| Formula | Case | Method | Remark | Difference of the As 3d binding energy from that of gaseous AsH3 (the solid's counted from the valence band maximum of Si, and the gas's from the vacuum level) [eV] |
|---|---|---|---|---|
| SiO₂/Si(110) interface | added As atom (bonded to 2 O at 1.77 Å and 1 Si at 2.45 Å; 1.5 Å into the amorphous SiO2 from the interface) at a Si dangling bond (backed by two O and one Si) with As in place of the Si (charge 0; 1.5 Å into the amorphous SiO2 from the interface) in a stack | PBEsol ΔSCF on HSE06 geometries | atoms' shifts narrowly missed their lab check; one small model of the interface | -6.01 |